compound, space group, system, method, remark, result
reaction Ru(CH2CHCH2)2(cod)* → Ru(CH2CHCH2)(CH2CCH2)(cod)* + H* on Ru(0001) precovered with 7.5 CO per nm², -, "1.59 nm² cell, cod: 1,5-cyclooctadiene", optB88-vdW//rev-vdW-DF2, the same calculation in rev-vdW-DF2 missed its lab check on clean surfaces' barriers, forward activation barrier from the adsorbed reactant 0.64 eV
fluorinated (111)-oriented slab of bixbyite In2O3 with 3.4 × 10¹⁴ fluorine atoms per cm², -, "ligand transfer F* + SOCl2 → Cl* + SOFCl, which hands Cl to a top In atom (originally bonded to 3 O and 3 F), A = 1.78 nm² per surface cell", HSE06-D3(BJ)//r²SCAN+rVV10, r2SCAN+rVV10 missed its lab check on barriers; a higher saddle may lie on the way; the barrier may be largely the molecule's release from another site; the reagent may bind far more strongly at the surface's O, intrinsic activation energy (relative to the adsorbed reactant) 1.34 eV
amorphous In-Ga-Zn oxide (In:Ga:Zn = 10:1:1), -, "O atom (bonded to 4 In; 3.57 Å from the defect) at an O vacancy (charge +2; the missing O was bonded to 4 In; nearest metals In at 2.2 Å, In at 2.4 Å, In at 2.7 Å, In at 2.8 Å and In at 3.5 Å)", LAK on r²SCAN geometries, such values missed their lab check; a learned potential made the glass, ¹⁷O quadrupolar coupling constant C_Q -1.07 MHz
zirconium disilicide, "Cmcm, no. 63", "unsupported (010) film with a thickness of 4.71 nm, made, 31 atomic layers thick, terminated on each side by Si 2.14 Å above the next Zr plane before relaxation, current in the [001] direction at 300 K", PBEsol on rescaled r²SCAN geometries, not checked against measurements, ballistic electrical conductance per unit width with a rigid -0.2 eV shift of the Fermi level 22.2 G₀/nm; ballistic electrical conductance per unit width with a rigid -0.1 eV shift of the Fermi level 23.2 G₀/nm; ballistic electrical conductance per unit width with a rigid +0.1 eV shift of the Fermi level 23.1 G₀/nm; ballistic electrical conductance per unit width with a rigid +0.2 eV shift of the Fermi level 24.8 G₀/nm
cobalt aluminide, "Pm-3m, no. 221", [100] tensile deformation with full transverse and shear relaxation, r2SCAN meta-GGA, "run without spin, though a magnetic state lies lower at the highest stress", true axial stress σt under 1% tensile strain 2.59 GPa; true axial stress σt under 2.5% tensile strain 5.77 GPa; true axial stress σt under 5% tensile strain 10.0 GPa; true axial stress σt under 7.5% tensile strain 13.2 GPa; true axial stress σt under 10% tensile strain 15.9 GPa; true axial stress σt under 12.5% tensile strain 18.1 GPa
tetragonal perovskite barium titanate, -, Rh on the Ba site (Rh(Ba)), r2SCAN meta-GGA, the perfect host is probably unstable at 0 K; the spin is unsure, number of unpaired electrons (q = +3) 0.0; number of unpaired electrons (q = +2) 1; number of unpaired electrons (q = +1) 0.0; number of unpaired electrons (q = 0) 1; number of unpaired electrons (q = -1) 0.0; Rh local moment for q = +2 (PAW sphere) 0.64 μB
wurtzite gallium nitride, -, "F-B pair (F(i)–B(Ga)), charge 0, spin 1/2, about Cs symmetry, nucleus: F with 1 B at 1.38 Å, part of the defect, 2.0 Å from the atom with the most spin", r²SCAN on HSE06 geometries, in a test radical the isotropic part was over 25% off the all-electron value, isotropic part of the fluorine-19 hyperfine coupling 988 MHz; ¹⁹F dipolar hyperfine coupling T (A∥ = A_iso + 2T) 106 MHz
clean Ir(111) surface, -, "C atom (in C2H5N; bonded to 2 H and N, and to Ir of the surface) of the adsorbed product of the step NMe2* → MeN=CH2* + H* (earlier: NMe2 is adsorbed alone), coverage = 0.98/nm2", RPBE ΔSCF on r²SCAN+rVV10 geometries, not checked against measurements; the product may have lower forms, "core-level C 1s binding-energy shift (relative to C bonded to 3 H and N in gaseous HNMe2, after adding the adsorbate-free surface's work function) -1.92 eV"
OH-terminated α-cristobalite SiO2(101) with 4.9 single Si-OH groups per nm², -, "band of the O-H stretch of weakly hydrogen-bonded OH bonded to Si (the lower in wavenumber of 2 such; one mode per cell) at the reacting site before the step O-H* + Hf(OEt)4 → O-Hf(OEt)3* + EtOH, A_cell = 1.6 nm²", GGA-PBEsol, not checked against measurements, surface-normal component of the infrared intensity per cell 15 km/mol
"clean (010)-oriented NiSi surface (Pnma convention, b shorter than a and c)", -, "surface Ni atom (bonded to 4 Si, and to Cl of the adsorbate; 0.1 Å above the adsorbate-free surface's top heavy atom) beside intact adsorbed WCl5, coverage = 0.89/nm2", r²SCAN ΔSCF on r²SCAN+rVV10 geometries, "its lab check passed, but had no case like this; the thin slab distorts; the surface is metastable, as it has a lower form; its calibration, in a metal, may not carry over; at best metastable, as a reacted form is lower", "Ni 2p3/2 core-level binding energy (CLBE, Fermi-level reference, aligned to one measured peak) 852.84 eV"
zinc blende Zn0.67Mg0.33O with Na on 8.33% of the cation sites and compensating vacancies on 4.17% of the O sites, -, "stress-free, one quasi-random Zn28Mg16Na4O46 cell", r2SCAN meta-GGA, not checked against measurements, a-axis lattice constant 4.599 Å
hydroxylated (0001) surface of wurtzite ZnO with 5.6 bridging OH groups per nm², -, "surface Zn atom (bonded to 3 O, and to O of the adsorbate; 1.4 Å below the adsorbate-free surface's top heavy atom) beside the adsorbed product of the step OH* + EtOH → OEt* + H2O, coverage = 0.92/nm2", r²SCAN ΔSCF on r²SCAN+rVV10 geometries, "the slab has an unscreened polarization field; the slab's own field lowers the top's lines by roughly 0.2 eV against the substrate's; its calibration, in a metal, may not carry over; the product may have lower forms", BE(Zn 2p3/2) relative to E_vac of the surface prior to adsorption (single-line experimental calibration) 1024.34 eV
As_Si at the CSL interface between B20-type CoSi(001) and Ti(0001), -, "solute coverage 1 atom per 1.15 nm², 6:15 coincidence cell, 0° rotation, Ti strained 3.4% and -0.5%", r2SCAN meta-GGA, "not checked against measurements; an idealized interface, with no sites tried inside the Ti; the partner has distorted; r2SCAN probably overstates its magnetism; a lower structure may exist; a lower, rearranged form isn't counted; may not be fully relaxed; the host has moments that may be an artifact; the interface was relaxed in a higher electronic state; the conductor would break within itself first", energy to move a solute from a substitutional site in bulk CoSi to the CoSi fracture surface (negative if bound) -1.74 eV
zinc-blende aluminum phosphide, -, Br on the P site (Br(P)), r2SCAN meta-GGA, -, "Q_Bader(Br), q = +2 -0.89 e; Q_Bader(Br), q = +1 -0.92 e; Q_Bader(Br), q = 0 -0.89 e"
InGaZnO4 in the amorphous phase, -, "In atom (neighbours O at 2.06, 2.07, 2.16 and 2.21 Å; H at 1.84 Å; nearest metal In at 3.24 Å; 1.84 Å from the defect) at an O vacancy holding two H (charge 0; as one H on metal and a hydroxyl; the missing O was bonded to 3 In; nearest metals In at 2.0 Å, In at 2.2 Å, In at 2.3 Å, Zn at 3.0 Å and In at 3.2 Å)", r2SCAN meta-GGA, not checked against measurements; a learned potential made the glass; includes a lasting rearrangement of the glass; with the core hole its sign may differ, "In 1s BE shift (initial state only) vs. mean In BE of the defect-free film 0.12 eV; In 1s binding energy shift without final-state effects, relative to the same atom in the absence of the defect 0.27 eV"
decomposition of chemisorbed or physisorbed CH3C(C)C(C)CH3 to surface-bound CH3C(C)C(C)CH2 and H on Al/Ru-terminated RuAl(110), -, -, rev-vdW-DF2, not checked against measurements, ΔEr (each adsorbed species calculated separately) 0.17 eV